formula  system  method  length of the shortest titanium–nitrogen bond [angstrom]  distance from Ti to its farthest bonded N neighbor [angstrom]  surface–adsorbate Ti–Cl bond length [angstrom]
pristine TiN(100)  surface Ti atom (bonded to 5 N, and to Cl of the adsorbate; level with the adsorbate-free surface's top heavy atom; one of 4 alike) beside intact adsorbed TaCl5, coverage 0.86 per nm²  r2SCAN+rVV10  2.10  2.17  2.46